Formula & Symmetry & Case & Functional & Remark & Result \\
\hline
Nb3AsTe3 & P63/m & Ge substituting for As, 1 in 6 & optB88-vdW & - & DOS within ~0.4 eV of EF 0.449 states/eV per atom \\
Zr6Al2P & P31m, #157 & - & LDA & - & DOS within ~0.4 eV of EF 1.043 states/eV per atom \\
Mg3Y3Ir2Al & P31m & - & r2SCAN & - & DOS within ~0.4 eV of EF 0.575 states/eV per atom \\
NiAs-type IrSn & - & point defect Ca_{Sn}, 6.25% Ca & LAK & - & DOS within ~0.4 eV of EF 0.407 states/eV per atom \\
Co4NiSi10 & I4/mmm, #139 & point defect Mn_{Co} (site 1 of 2), 12.5% Mn & LDA & - & DOS within ~0.4 eV of EF 0.403 states/eV per atom; spin polarization P close to the Fermi level -1.64 % \\
CaMgSn6 & P4/mmm, #123 & - & r2SCAN+SOC & - & DOS within ~0.4 eV of EF 0.429 states/eV per atom \\
TiRhCo4 & F-43m, #216 & - & PBEsol & - & DOS within ~0.4 eV of EF 1.265 states/eV per atom; spin polarization P close to the Fermi level -56.32 %; largest single-site spin moment (m_max) 1.548 μB \\
Ni4Cu3Al7 & Amm2, #38 & point defect Zn_{Ni} (site 3 of 4), 25% Zn & HSEsol & - & DOS within ~0.4 eV of EF 0.212 states/eV per atom \\
Hf3Ta3NbC7 & P1, #1 & point defect Va_{Ta}× (site 3 of 3), 28-atom cell & LDA & - & DOS within ~0.4 eV of EF 0.242 states/eV per atom \\
Pb2AsI & R3m, #160 & point defect As_{Pb}× (3-fold site), 28-atom cell & HSE06 & - & DOS within ~0.4 eV of EF 0.157 states/eV per atom \\
Ti3Ir2In3 & P-62m & - & r2SCAN & - & DOS within ~0.4 eV of EF 0.440 states/eV per atom \\
In8N4P2SbAs & P1, #1 & - & SOGGA & - & DOS within ~0.4 eV of EF 0.188 states/eV per atom \\
BaSi2 & P6/mmm, #191 & - & MS2 & - & DOS within ~0.4 eV of EF 0.479 states/eV per atom \\
CaSc2Zn9 & C2/m, #12 & point defect Au_{Zn} (site 2 of 3), 1 in 27 & r2SCAN+SOC & - & DOS within ~0.4 eV of EF 0.537 states/eV per atom \\
Ca2Pt7GaP3 & I-4m2, #119 & point defect Ga_{Pt}× (site 1 of 4), 26-atom cell & HSE06 & - & DOS within ~0.4 eV of EF 0.282 states/eV per atom \\
TaTi7Si7Ge & Pm & neutral Si vacancy (site 3 of 7), 32-atom cell & HSE06 & - & DOS within ~0.4 eV of EF 0.456 states/eV per atom \\
ScPt2Ag & I4/mmm, #139 & point defect Cd_{Ag}, 1 in 8 & r2SCAN+SOC & - & DOS within ~0.4 eV of EF 0.326 states/eV per atom \\
TiSnSSe3 & Cm & - & optB88-vdW & doubtful & DOS within ~0.4 eV of EF 0.326 states/eV per atom \\
La3InSn3 & P-1, #2 & point defect Va_{La}× (8-fold site), 28-atom cell & r2SCAN & - & DOS within ~0.4 eV of EF 0.607 states/eV per atom \\
Fe2Pt5Ni3 & P4/mmm, #123 & point defect Ir_{Pt} (site 2 of 3), 20% Ir & HSE12s & - & DOS within ~0.4 eV of EF 0.305 states/eV per atom; spin polarization P close to the Fermi level -26.87 %; net spin magnetisation per cell 13.12 μB; largest single-site spin moment (m_max) 3.619 μB \\
ScIrCoGa & F-43m, #216 & point defect Zr_{Sc}, 1 in 8 & r2SCAN & - & DOS within ~0.4 eV of EF 0.399 states/eV per atom; largest single-site spin moment (m_max) 0.951 μB \\
Ti2Sn & P63/mmc, #194 & point defect Sb_{Sn}, 6.25% Sb & r2SCAN & - & DOS within ~0.4 eV of EF 0.838 states/eV per atom \\
tetragonal Ba2CaReO6 & - & point defect Tc_{Re}, 1 in 4 & rev-vdW-DF2 & - & DOS within ~0.4 eV of EF 0.442 states/eV per atom \\
CaCu2Ga3 & P6/mmm, #191 & point defect Pd_{Cu}, 1 in 12 & r2SCAN & - & DOS within ~0.4 eV of EF 0.258 states/eV per atom \\